DFT results

crystal; space group; functional; result
YPdRuO5; Pbam; HSE06; calculated bandgap energy 0.61 eV
Ta2SiO7; C2/c; r2SCAN+rVV10; E_form -3.07 eV/atom
tetragonal ErFe4Ge2; P42/mnm; r2SCAN; cell volume per atom 15.0 Å³/atom
monoclinic TiVN2; C2/c; r2SCAN; E_form -1.62 eV/atom
tetragonal Ba2Mn3ZnGe4; P4/nmm; r2SCAN; cell volume per atom 21.9 Å³/atom
hexagonal TiMnSi; P-62m; r2SCAN; "ρ_calc 5.08 g/cm3; energy relative to competing phases -92 meV atom⁻¹; cohesive energy 4.86 eV/atom; D(EF) 0.44 per eV per atom"
tetragonal Zr2TaCu2C3; I4/mmm; r2SCAN; E_form -0.58 eV/atom
monoclinic Ni3Pd13Te2; C2/m; r2SCAN; "G 34 GPa; Young's modulus of elasticity 95 GPa"